{"compound": "Mg₆P₂SbAs", "space_group": "C2/m, no. 12", "method": "DFT (PBE)", "remark": "doubtful: the cell and its end members may not have kept one structure", "energy of mixing from Mg3PAs and Mg3PSb in the Cmme structure [meV/atom]": 2.081}